{"compound": "low-density amorphous InGaZnO4 (4.75 g/cm³) with one O atom replaced by N", "method": "DFT-r2SCAN", "remark": "a learned potential made the glass; not checked against measurements, and a related check on crystals missed; a single hole may be bound too weakly", "SD of the (+1/0) CTL over sites [eV]": 0.39, "SD of the (0/-1) CTL over sites [eV]": 0.26, "standard deviation of ε(+1/0) − E_VBM across sites [eV]": 0.43, "standard deviation of ε(0/-1) − E_VBM across sites [eV]": 0.33}
{"compound": "V_O in a-Ga-Zn-O (Ga:Zn = 2:1)", "method": "DD-PBE0", "remark": "a learned potential made the glass; not checked against measurements", "SD of the (+2/0) CTL over sites [eV]": 0.31, "site-to-site variation (standard deviation) of the +2/0 level, after any energetically favorable hop at each charge [eV]": 0.36, "standard deviation over sites of the +2/0 transition level, both charges at one site [eV]": 0.30}
{"compound": "single hydrogen atom at an oxygen vacancy site in amorphous In-Ga-Zn oxide, cation ratio In:Ga:Zn = 2:1:1", "method": "DD-PBE0", "remark": "a learned potential made the glass; not checked against measurements; some of its traps are shallow in r2SCAN, and may ionise in a larger cell", "SD of the (+1/-1) CTL over sites [eV]": 0.28, "site-to-site variation (standard deviation) of the +1/-1 level, after any energetically favorable hop at each charge [eV]": 0.24}
{"compound": "V_O in a-In-Ga-Zn-O (In:Ga:Zn = 5:1:6)", "method": "DD-PBE0", "remark": "a learned potential made the glass; not checked against measurements; leaves out sites that trap nothing; some of its traps are shallow in r2SCAN, and may ionise in a larger cell", "SD of the (+2/0) CTL over sites [eV]": 0.35, "site-to-site variation (standard deviation) of the +2/0 level, after any energetically favorable hop at each charge [eV]": 0.35, "standard deviation over sites of the +2/0 transition level, both charges at one site [eV]": 0.31}
{"compound": "F-doped amorphous Ga-Zn-O (one F_O, Ga:Zn = 1:5)", "method": "HISS", "remark": "a learned potential made the glass; not checked against measurements; some of its traps are shallow in r2SCAN, and may ionise in a larger cell", "SD of the (+1/-1) CTL over sites [eV]": 0.28}
{"compound": "H at an interstitial site in amorphous In-Ga-Zn oxide (In:Ga:Zn = 4:1:1 at. ratio)", "method": "HISS", "remark": "a learned potential made the glass; not checked against measurements", "site-to-site standard deviation of the charge transition level ε(+1/-1) with the -1 state restricted to the hydride [eV]": 0.15}
{"compound": "N-doped amorphous In-Ga-O (one N_O, In:Ga = 1:1)", "method": "HISS", "remark": "a learned potential made the glass; not checked against measurements, and a related check on crystals missed", "SD of the (+1/-1) CTL over sites [eV]": 0.39, "standard deviation of ε(+1/-1) − E_VBM across sites [eV]": 0.41}
{"compound": "F occupying the oxygen site in amorphous 1:4:1 In-Ga-Zn oxide", "method": "HISS", "remark": "a learned potential made the glass; not checked against measurements; some of its traps are shallow in r2SCAN, and may ionise in a larger cell", "SD of the (+1/-1) CTL over sites [eV]": 0.24}
{"compound": "hydrogen interstitial (H_i) in amorphous In-Zn oxide with In:Zn = 1:5", "method": "HSE06 (relaxed in HSE06)", "remark": "a learned potential made the glass; not checked against measurements; the RPA puts such levels lower in energy", "site-to-site standard deviation of the charge transition level ε(+1/-1) with the -1 state restricted to the hydride [eV]": 0.24}
{"compound": "N-doped amorphous In-Zn-O (one N_O, In:Zn = 2:1)", "method": "DFT-r2SCAN", "remark": "a learned potential made the glass; not checked against measurements, and a related check on crystals missed; a single hole may be bound too weakly", "SD of the (+1/0) CTL over sites [eV]": 0.44, "SD of the (0/-1) CTL over sites [eV]": 0.27, "standard deviation of ε(+1/0) − E_VBM across sites [eV]": 0.43, "standard deviation of ε(0/-1) − E_VBM across sites [eV]": 0.25}
{"compound": "N occupying the oxygen site in amorphous 1:3:2 In-Ga-Zn oxide", "method": "DFT-HSE06", "remark": "a learned potential made the glass; not checked against measurements, and a related check on crystals missed; a single hole may be bound too weakly", "SD of the (+1/0) CTL over sites [eV]": 0.45, "SD of the (0/-1) CTL over sites [eV]": 0.29, "standard deviation of ε(+1/0) − E_VBM across sites [eV]": 0.44, "standard deviation of ε(0/-1) − E_VBM across sites [eV]": 0.32}
{"compound": "an O vacancy in amorphous In-Ga-Zn oxide (In:Ga:Zn = 3:2:1)", "method": "DD-PBE0", "remark": "a learned potential made the glass; not checked against measurements; some of its traps are shallow in r2SCAN, and may ionise in a larger cell", "SD of the (+2/0) CTL over sites [eV]": 0.30, "site-to-site variation (standard deviation) of the +2/0 level, after any energetically favorable hop at each charge [eV]": 0.29, "standard deviation over sites of the +2/0 transition level, both charges at one site [eV]": 0.28}